We ran HISS+SOC on a TiW₂NbO₈(010) slab (Cmmm, orthorhombic) (d_slab = 10.3 Å) and found that its theoretical Eg is 0.00 eV.
When a neutral Al vacancy (site 4 of 5) in Sr2Al7Si (P-4m2) (40-atom cell) is calculated with HSE06, the D(E) averaged from about 0.4 eV below to about 0.4 eV above EF is 0.258 states/eV per atom.
When Cu substituting for Rh in ZrRhAs (Pnma) (25% Cu) is calculated with HISS, the D(E) averaged from about 0.4 eV below to about 0.4 eV above EF is 0.331 states/eV per atom.
We ran HSE06 on Se substituting for Al (4-fold site) in Ca2Al2O5 (Ima2) (1 in 8) and found that its a-axis lattice constant is 14.87 Å, its unit-cell parameter b is 5.317 Å, its c-axis lattice parameter is 5.228 Å, its average nearest-neighbor distance at the 4-coordinate dopant site is 2.051 Å and its change in average atomic volume is 1.759 %.
When the (010) surface of TiTaO4 (P2/c) (5.6 Å film) is calculated with r2SCAN, the highest spin magnetic moment among all atomic sites is 0.699 μB.
When a plutonium(010) slab (Fddd, orthorhombic) (d_slab = 4.1 Å) is calculated with optB86b-vdW, the D(E) averaged from about 0.2 eV below to about 0.2 eV above EF is 3.776 states/eV per atom.
When BaSrTi2O6 (R3m) is calculated with LDA, the alloy formation enthalpy from the R3m parent compounds BaTiO₃ and SrTiO₃ is 6.595 meV atom⁻¹.
We ran LDA on a MgSc₂Fe(110) slab (P4/mmm, tetragonal) (d_slab = 11.0 Å) (remark: doubtful: it includes the strain energy of another functional's geometry) and found that its surface energy γ is 1.55 J m-2.
We ran r2SCAN on a V₅Mo₄Rh(101) slab (P4/mmm, tetragonal) (d_slab = 8.9 Å) and found that its work function is 3.65 eV.
When a TiV₂(110) slab (I4/mmm, tetragonal) (d_slab = 4.3 Å) is calculated with BEEF-vdW (remark: doubtful: it includes the strain energy of another functional's geometry), the surface energy γ is 2.23 J m-2.
We ran HSE06 on Ir₂CoGe₄ (C2/m, monoclinic) and found that its D(E) averaged from about 0.2 eV below to about 0.2 eV above EF is 0.321 states/eV per atom.
We ran HSE06 on As substituting for Al (3-fold site) in NiAl3 (Pnma) (1 in 24) and found that its D(E) averaged from about 0.4 eV below to about 0.4 eV above EF is 0.229 states/eV per atom.